{"formula": "La₄Si₄I₃", "sg": "C2/m", "xc": "r2SCAN+rVV10", "elastic stiffness constant C11 [GPa]": 75.9, "elastic stiffness constant C12 [GPa]": 26.7, "elastic stiffness constant C13 [GPa]": 30.3, "elastic stiffness constant C22 [GPa]": 79.8, "elastic stiffness constant C23 [GPa]": 39.1, "elastic stiffness constant C33 [GPa]": 79.3}
{"formula": "Gd₃AlO₆", "sg": "Cmc2₁", "xc": "r²SCAN", "elastic stiffness constant C11 [GPa]": 249, "elastic stiffness constant C12 [GPa]": 82.3, "elastic stiffness constant C13 [GPa]": 96.6, "elastic stiffness constant C22 [GPa]": 237, "elastic stiffness constant C23 [GPa]": 97.4, "elastic stiffness constant C33 [GPa]": 292}
{"formula": "Li₂VO₂(PO₄)", "sg": "Pna2₁", "xc": "r²SCAN", "elastic stiffness constant C11 [GPa]": 105, "elastic stiffness constant C12 [GPa]": 24.2, "elastic stiffness constant C13 [GPa]": 48.4, "elastic stiffness constant C22 [GPa]": 158, "elastic stiffness constant C23 [GPa]": 34.3, "elastic stiffness constant C33 [GPa]": 154}
{"formula": "PtP2O7", "sg": "P-1", "xc": "r²SCAN", "elastic stiffness constant C11 [GPa]": 156, "elastic stiffness constant C12 [GPa]": 60.1, "elastic stiffness constant C13 [GPa]": 77.2, "elastic stiffness constant C22 [GPa]": 115, "elastic stiffness constant C23 [GPa]": 73.3, "elastic stiffness constant C33 [GPa]": 127}